Computed values

We ran r2SCAN (VASP) on substitutional As on the Ge site at the (111) extrinsic stacking fault in Ge (Fd-3m, No. 227) (+1 charge state, referenced to the corresponding site in the bulk) (remark: not checked against measurements) and found that its site energy (1.2 Å from the fault's middle, in cubic stacking) is -0.009 eV, its site energy (2.0 Å from the fault's middle, in hexagonal stacking) is -0.031 eV, its site energy (4.5 Å from the fault's middle, in hexagonal stacking) is -0.026 eV, its site energy (5.3 Å from the fault's middle, in cubic stacking) is -0.012 eV and its site energy (8.6 Å from the fault's middle, in cubic stacking) is -0.002 eV. We ran PBEsol on rescaled r2SCAN geometries (VASP) on Ge substituting for C at the (0001) stacking fault, (4,1) in Zhdanov notation, in SiC (P6_3mc, No. 186) (4H host, Zhdanov sequence running toward the Si-terminated surface, 0 charge state, energy zero at its bulk hexagonal site) (remark: not checked against measurements) and found that its site energy (0.3 Å from the fault's middle towards the anion face, in cubic stacking) is 0.023 eV, its site energy (2.2 Å from the fault's middle towards the cation face, in cubic stacking) is -0.002 eV and its site energy (4.7 Å from the fault's middle towards the cation face, in hexagonal stacking) is -0.020 eV. We ran HSE06 on r2SCAN geometries (VASP) on Sc on Si's site at the I3 (T2) stacking fault on (0001) in Si (P63/mmc) (charge -1, relative to its site in the bulk) (remark: not checked against measurements; a lower structure may be missing) and found that its site energy (1.2 Å from the fault's middle, in hexagonal stacking) is 0.110 eV and its site energy (2.0 Å from the fault's middle, in cubic stacking) is 0.135 eV. When substitutional Si on the Ga sublattice at an anti-phase boundary on (110) in GaAs (F-43m, No. 216) (slid along the fault plane from the ideal geometry, net charge +1, vs. the equivalent bulk site) is calculated with PBEsol on rescaled r2SCAN geometries (VASP) (remark: not checked against measurements; the reference site may not be converged), the site energy (0.9 Å from the fault's middle, beside 1 Ga and 3 As) is -0.160 eV and the site energy (3.0 Å from the fault's middle, beside 4 As) is 0.070 eV.